Calculations on As1 Na2 P1 Rb4 (P-6m2) with M08-HX yield a calculated minimum vertical band gap of 2.210 eV.